* cluster of 6 tin atoms on a silanized, (101)-oriented α-cristobalite SiO2 substrate with 2.4 trimethylsilyloxy and 2.4 OH groups per square nanometre, most stable structure located, not reacted with the substrate: HSE06+D3(BJ)//r2SCAN+rVV10 (remark: the same calculation in r2SCAN+rVV10 missed its lab check; an atom lies within the surface; may include a change of the surface itself; includes the cost of raising sunken adatoms to the surface) cluster binding energy per atom vs. separated adatoms on the surface (positive = bound) 1.97 eV